DFT results

Crystal; Space group; System; Theory; Average displacement of first-nearest-neighbor atoms away from the defect site [angstrom]; Largest host-atom relaxation distance [angstrom]
wurtzite GaAs; P63mc; neutral As vacancy, 36-atom cell; DFT (PBEsol); -0.196; 0.379
monoclinic ordered GeS₀.₂₅Se₀.₇₅; Pm, no. 6; Va_{Ge}⁰ defect (site 4 of 4), 32-atom cell; rVV10; 0.049; 0.244
trigonal GaAl₂As₂Sb; P3m1, no. 156; Ga_{Al}⁰ defect (next to 1 As and 3 Sb), 24-atom cell; DFT (r2SCAN); -0.006; 0.022
Nb2W2S7Se; Pm; neutral S vacancy (site 2 of 7), 24-atom cell; PBE+D3(BJ); -0.097; 0.164
GeSi6C6Sn; Cm; neutral Si vacancy (site 3 of 6), 42-atom cell; DFT (PBE); 0.364; 0.433
In4PAs2Sb; Pmm2; neutral P-on-Sb antisite, 32-atom cell; DFT (PBE); -0.202; 0.203
hcp lithium; -; Va_{Li}⁰ defect, 48-atom cell; DFT (PBE); -0.030; 0.064
hexagonal Ge₃C; P6₃mc, no. 186; Ge_{C}⁰ defect, 32-atom cell; DFT (r2SCAN); 0.255; 0.373
InAl3O6; R-3; neutral In-on-Al antisite (site 2 of 2), 30-atom cell; DFT (PBEsol); 0.166; 0.270
Ti3WAl8; Amm2; neutral Al-on-Ti antisite (site 3 of 3), 36-atom cell; DFT (r2SCAN); -0.015; 0.094
tetragonal Ru₂Pt₂NiAl₅; P4mm, no. 99; Va_{Al}⁰ defect (next to 6 Al, 4 Pt and 4 Ru), 40-atom cell; DFT (PBE); -0.025; 0.073
TaNbC2; R-3m; neutral Ta vacancy, 28-atom cell; DFT (PBE); 0.048; 0.116
trigonal Sc₃InGa₂N₆; P3m1, no. 156; Va_{Ga}⁰ defect (site 1 of 2), 48-atom cell; DFT (r2SCAN); 0.127; 0.161
IrCoSi4; R-3m; neutral Si vacancy (10-fold site), 24-atom cell; DFT (PBEsol); 0.011; 0.189
trigonal MoSeTe; P3m1, no. 156; Va_{Te}⁰ defect (site 1 of 4), 36-atom cell; rev-vdW-DF2; -0.029; 0.037
NbWO4; Cmmm; neutral W vacancy, 24-atom cell; DFT (LDA); 0.140; 0.260
orthorhombic PbGe₇; Pmm2, no. 25; Pb_{Ge}⁰ defect (site 4 of 5), 32-atom cell; DFT (r2SCAN); 0.175; 0.192
Ti4GeSi7; C2; neutral Ge-on-Si antisite (site 4 of 5), 24-atom cell; DFT (r2SCAN); 0.025; 0.048
GaAl2N3; Cm; neutral N vacancy (site 3 of 6), 36-atom cell; DFT (PBE); -0.014; 0.042
trigonal WMoSSe₃; P3m1, no. 156; Mo_{S}⁰ defect, 24-atom cell; rev-vdW-DF2; -0.056; 0.076
rhombohedral TiNbC₂; R3̄m, no. 166; Va_{Ti}⁰ defect, 28-atom cell; DFT (PBEsol); 0.061; 0.078
hollandite KIr₄O₈; I4/m, no. 87; Va_{O}⁰ defect (site 2 of 2), 26-atom cell; DFT (PBE); -0.118; 0.184
rhombohedral ordered Sc₀.₇₅Al₀.₂₅N; R3̄m, no. 166; Va_{N}⁰ defect (next to 6 Sc), 32-atom cell; DFT (PBEsol); 0.058; 0.061
trigonal Ge₂SbGaTe₅; P3m1, no. 156; Ge_{Sb}⁰ defect, 36-atom cell; rVV10; -0.041; 0.208
tetragonal ZrTi₂N₃; I4/mmm, no. 139; Ti_{Zr}⁰ defect, 30-atom cell; DFT (PBEsol); -0.059; 0.060
L11 NiCu; R3̄m, no. 166; Va_{Cu}⁰ defect, 32-atom cell; DFT (r2SCAN); -0.034; 0.047
rhombohedral Sc₂GaAlS₆; R3, no. 146; Va_{S}⁰ defect (site 2 of 2), 30-atom cell; DFT (PBEsol); -0.102; 0.948
monoclinic Ba₂PbSnO₆; C2/m, no. 12; Va_{O}⁰ defect (5-fold site), 30-atom cell; DFT (PBE); -0.005; 0.266
cubic spinel zinc indate; -; Va_{In}⁰ defect, 28-atom cell; DFT (PBE); 0.190; 0.218
WMo3Se8; P-6m2; neutral Se vacancy (site 4 of 4), 48-atom cell; r²SCAN+D3(BJ); -0.048; 0.052
2H-aluminum phosphide; -; P_{Al}⁰ defect, 48-atom cell; DFT (PBEsol); 0.021; 0.036
trigonal ordered MoS₀.₂₅Te₁.₇₅; P3m1, no. 156; Va_{Te}⁰ defect (site 3 of 7), 36-atom cell; rev-vdW-DF2; 0.140; 0.229